Calculated properties

## NaNiAlF6 in P42nm
r2SCAN+U shifted to the HSE06 gap results
n(0): 1.42
electronic contribution to the dielectric constant: 2.02
refractive index at 589 nm: 1.43
Δn(λ → ∞): 0.019
birefringence value (Δn) at λ = 589 nm: 0.020
Abbe value: 98

## Ca3Fe2O5Br2 in I4/mmm
r2SCAN+U+rVV10 shifted to the HSE06 gap results
n(0): 2.02
electronic contribution to the dielectric constant: 4.09
refractive index at 589 nm: 2.08
Δn(λ → ∞): 0.029
birefringence value (Δn) at λ = 589 nm: 0.037
Abbe value: 21